Calculated properties

ZnNi$_{3}$Mg$_{2}$ (P6$_{3}$/mmc, #194); r2SCAN meta-GGA; square root of the Fermi-surface average of v_F² 3.57 10⁵ m/s; Drude plasma frequency for E ∥ a 3.66 eV; plasma frequency for light polarized along b 3.66 eV; c-axis plasma frequency 5.06 eV
Al2DyGe2 (P-3m1, #164), (0001) facet; r2SCAN meta-GGA; WF 4.13 eV
CaCo2F6 (P-31m); r²SCAN+U (remark: the magnetic order is undecided); largest local moment 2.65 Bohr magnetons; μ_0M_s 0.59 T; magnetic energy difference ΔE = E$_{other}$ − E$_{FM}$ (lowest-energy other order) 0.0 meV per magnetic atom
InGd$_{3}$O$_{6}$ (R$\bar{3}$, #148); HSE06 hybrid DFT; theoretical energy gap 4.98 eV
AlCdSbS (R3m, #160); Boltzmann equation in the hybrid HSE06; coherence (tunnelling) conductivity normalised to total κ$_{L}$ at 300 K (HSE06 + BTE) 0.50 %; HSE06 Boltzmann-transport lattice thermal conductivity anisotropy (highest/lowest direction) at 300 K 1.12; κ$_{L}$ along the lowest-κ direction at 300 K (HSE06, BTE) 9.29 W/m-K; average fractional linewidth Γ/ω at T = 300 K from the HSE06 phonon BTE 1.21 %; direction-averaged lattice thermal conductivity κ$_{lat}$ at 300 K from the HSE06 phonon BTE 10.03 W/m-K; directionally averaged HSE06 κ$_{L}$ at 300 K with 20 nm grains 2.249 W/m-K
NbTiB (Cmcm, #63); r2SCAN meta-GGA; atomic volume 13.1 Å³/atom
ZnMg$_{5}$O$_{6}$ (C2/m, #12); r2SCAN meta-GGA; atomic volume 9.4 Å³/atom
Cd$_{5}$Te$_{4}$S (R3m, #160); r2SCAN meta-GGA; E$_{form}$ -0.58 eV per atom